one Cr adatom at the A step of Co(0001), the step with a square microfacet
functional: RPBE
remark: functionals disagree on its spin
distance to the nearest Co atom at the step's foot: 2.50 Å
net Bader charge at the bottom of the step: 0.53 e
magnitude of the Hirshfeld spin moment at the step's foot: 3.86 μB